Simulation summary

Calculations on reacted SiH3Cl (split into ClHSi (on O and Ru) and 2 × H (on Ru)) on Ru(0001) with a quarter monolayer of atomic oxygen adsorbed at hcp hollows in a (2×2) arrangement (surface coverage 0.99 nm⁻²) with r2SCAN on r2SCAN+rVV10 geometries (remark: other products may be lower) yield a work function with the adsorbate of 5.24 eV.
Calculations on reacted PH3 (split into HP (on Ir and O), OH (with O from the slab, with no bond to the surface) and H (on Ir)) on O-covered Ir(111) (0.25 ML, fcc sites, 2×2) (surface coverage 0.98 nm⁻²) with r2SCAN on r2SCAN+rVV10 geometries (remark: other products may be lower) yield a work function with the adsorbate of 5.42 eV.